DFT results

## MgLaYAl (No. 216)
GGA-PBEsol results
lowest optical phonon frequency at Γ (imaginary shown as negative): 140.4 1/cm

## MgAgF4 (No. 14)
SevenNet-0 (machine-learned potential) results
lowest optical phonon frequency at Γ (imaginary shown as negative): 63.10 1/cm

## Mg3Au2In (No. 26)
GGA-PBEsol results
lowest optical phonon frequency at Γ (imaginary shown as negative): 40.67 1/cm

## Ta8Ni (I4/mmm)
EAM (force field) results
lowest optical phonon frequency at Γ (imaginary shown as negative): 49.94 1/cm

## Ga2Al3As3Sb2 (I-4m2)
GGA-PBEsol results
lowest optical phonon frequency at Γ (imaginary shown as negative): 50.30 1/cm

## Sc2BiTe (R-3m)
PET-MAD-S 1.6 (machine-learned potential) results
lowest optical phonon frequency at Γ (imaginary shown as negative): 95.45 1/cm

## Mg2La3Pt2AuIn (No. 38)
GGA-PBEsol results
lowest optical phonon frequency at Γ (imaginary shown as negative): 62.09 1/cm

## Cd3ZnSTe3 (R3m)
MACE-MPA-0 (machine-learned potential) results
lowest optical phonon frequency at Γ (imaginary shown as negative): 24.77 1/cm

## Fe2Pd7 (No. 69)
EAM (force field) results
lowest optical phonon frequency at Γ (imaginary shown as negative): 101.2 1/cm

## LaYAuZn (No. 99)
GGA-PBEsol results
lowest optical phonon frequency at Γ (imaginary shown as negative): 66.63 1/cm

## TiNi5 (No. 65)
SevenNet-l3i5 (machine-learned potential) results
lowest optical phonon frequency at Γ (imaginary shown as negative): 157.2 1/cm

## V3CoNi2 (No. 123)
GGA-PBEsol results
lowest optical phonon frequency at Γ (imaginary shown as negative): 115.2 1/cm

## ZrNiCuAl (No. 187)
GGA-PBEsol results
lowest optical phonon frequency at Γ (imaginary shown as negative): 123.4 1/cm

## Zr3S (No. 82)
GGA-PBEsol results
lowest optical phonon frequency at Γ (imaginary shown as negative): 67.99 1/cm

## ordered PtGe0.5Si0.5 (No. 51)
GGA-PBEsol results
lowest optical phonon frequency at Γ (imaginary shown as negative): 56.88 1/cm

## Co2Cu5 (No. 139)
MACE-MPA-0 (machine-learned potential) results
lowest optical phonon frequency at Γ (imaginary shown as negative): 75.68 1/cm